DFT results

- YLuNbAsO₈ in No. 119: DFT (PBEsol) formation energy -2.8 eV atom⁻¹
- InSbSe₃ in No. 11: rVV10 formation energy -0.4 eV atom⁻¹
- ordered InP₀.₆₂₅Sb₀.₃₇₅ in No. 6: DFT-LDA (remark: doubtful: it includes the strain energy of another functional's geometry) formation energy -0.1 eV atom⁻¹
- TaSiP2 in Amm2: BEEF-vdW formation energy -0.3 eV atom⁻¹
- La₂CuAl₃ in No. 156: DFT (PBEsol) formation energy -0.3 eV atom⁻¹
- Zr₃IrRhNiAl₃ in No. 174: HSE06 hybrid DFT formation energy -1.0 eV atom⁻¹
- ordered Zn₀.₂₅Hg₀.₇₅Te in No. 160: r2SCAN meta-GGA formation energy -0.3 eV atom⁻¹
- HfNiSi₂ in No. 129: DFT (PBEsol) formation energy -0.7 eV atom⁻¹
- LaGaSi2 in P-3m1: r2SCAN meta-GGA formation energy -0.5 eV atom⁻¹
- CaSnPb₃S₅ in No. 44: PET-MAD-S 1.6 (machine-learned potential) formation energy -1.0 eV atom⁻¹
- ScTaO4 in P21/c: r2SCAN meta-GGA formation energy -3.5 eV atom⁻¹
- GeSiC in No. 44: DFT (PBEsol) formation energy 0.4 eV atom⁻¹